First-principles data

r2SCAN+rVV10 gives C2/m TiO(20-1) on P4mm PbTiO3(100) (remark: this method failed a lab check: work of separation) a work of separation of 2.23 J/m².
r2SCAN+rVV10 predicts that a body-centered cubic Li(110)/hexagonal Co(0001) stack, lattice match 2 has a work of separation of 2.20 J/m², a shortest distance across of 2.41 Å and a contact potential of -1.74 eV.
r2SCAN+rVV10 gives a zircon TbVO4(100)/cubic GeTe(111) stack a work of separation of 0.310 J/m², a shortest distance across of 2.06 Å and an interface dipole of -0.0906 eV.
r2SCAN+rVV10 predicts that a cubic NbRuSb(110)/chalcopyrite CuAlTe2(110) stack has a work of separation of 1.94 J/m², a shortest distance across of 2.57 Å and an interface dipole of 0.137 eV.